{"formula": "amorphous SiO2 with 4.1 F per nm²", "case": "ligand transfer F* + HCl → Cl* + HF, which hands Cl to a top Si atom (originally bonded to 3 O and 1 F), 1.45 nm² cell", "xc": "ωB97M-V//r2SCAN+rVV10 with a CCSD(T) cluster correction", "remark": "not checked against measurements; one patch of a glass that a learned potential made", "adsorption energy before reaction (negative if bound) [eV]": -0.27, "reaction energy (from the separated reactants to the separated products) [eV]": 0.59, "reaction energy (from the separated reactants to the adsorbed products, before desorption) [eV]": 0.31, "desorption energy of the gaseous product [eV]": 0.29}
{"formula": "unpassivated, adsorbate-free Si(001) surface, 2×1", "case": "reaction B2H6(g) → BH3* + BH3* (dissociative adsorption; the two halves go to opposite ends of two neighbouring dimers) at whichever two nearby dimer atoms give the lowest path (bare Si and bare Si), lateral cell area of 2.36 nm²", "xc": "transition-state theory on r2SCAN+rVV10", "remark": "this method missed its lab check on barriers", "log10 of the rate constant of crossing the barrier in s⁻¹ (from an intermediate, 800 °C)": 9.9, "log10 of the rate constant of crossing the barrier in s⁻¹ (from an intermediate, 1000 °C)": 10.5}
{"formula": "Si(SiH3)2(OH)-GeH3 + HO2⁻ reaction in aqueous solution (Si–Ge bond oxidation, SiGe cluster model)", "case": "stepwise oxidative pathway, 1 M etchant, 3 added explicit waters", "xc": "LC-ωPBE-D3(BJ)/SMD//B3LYP-D4", "remark": "this method missed its lab check; in ωB97M-V/SMD it lies below a neighboring minimum, so is no barrier from that side", "Gibbs energy of the first transition state relative to the separated reactants (Si-O forms, 25 °C) [kJ/mol]": 26.3}
{"formula": "aqueous equilibrium [NbO(O2)(OH)2(H2O)2]⁻ + H2O2 ⇌ [NbO(O2)2(H2O)2]⁻ + 2 H2O", "case": "ligand, in any protonation state: peroxide", "xc": "ωB97M-V/C-PCM//B3LYP-D4 with no outer waters", "remark": "not checked against measurements, and ωB97M-V/SMD's mean absolute error on binding constants is 8.1 log units", "log10 of the equilibrium constant at 25 °C": 3.6}
{"formula": "[WO2(C2H4O2)(OH)2(H2O)] dissolved in water", "case": "distorted octahedral, singlet, ligand bound by 1 carboxyl O, protonated at carboxyl O; ligand, in any protonation state: acetate", "xc": "B3LYP-D4/C-PCM with no outer waters", "highest harmonic wavenumber [cm-1]": 3821}
{"formula": "Al atom inserted into amorphous W2N", "case": "atom relaxed after insertion at the largest voids, unweighted mean over sites", "xc": "r2SCAN meta-GGA", "remark": "not checked against measurements; a learned potential made the glass; the glass settled further at some sites", "solution energy (against bulk Al) [eV]": -0.07}
{"formula": "A15 Nb3Pt", "sg": "Pm-3n", "case": "r2SCAN-relaxed structure", "xc": "HSE06 + Boltzmann transport with a constant mean free path", "remark": "the same calculation in r2SCAN missed its lab check; the lattice has imaginary phonons at 295 K in one or more functionals; the mean Hall coefficient's sign depends on the scattering that is assumed", "ordinary weak-field Hall coefficient at 295 K (negative if electron-like) [×10⁻¹⁰ m³/C]": -0.055}
{"formula": "the aqueous cleavage of the Ge-H bond of Ge(OH)3-H by F⁻", "case": "3 further explicit waters, etchant at 1 mol/L, associative path", "xc": "LC-ωPBE-D3(BJ)/SMD//B3LYP-D4", "remark": "this method missed its lab check", "Gibbs energy of the reactant complex relative to the separated reactants (25 °C) [kJ/mol]": 25.1, "Gibbs energy of the first transition state relative to the separated reactants (Ge-F forms, 25 °C) [kJ/mol]": 40.0, "Gibbs energy of the first intermediate relative to the separated reactants (adduct, 25 °C) [kJ/mol]": 37.5, "Gibbs energy of the second transition state relative to the separated reactants (Ge-H breaks, 25 °C) [kJ/mol]": 156.6, "Gibbs energy of the second intermediate relative to the separated reactants (with the bond broken and a new group on the center, 25 °C) [kJ/mol]": 143.9, "Gibbs energy of the third transition state relative to the separated reactants (2 H transfers, 25 °C) [kJ/mol]": 156.0}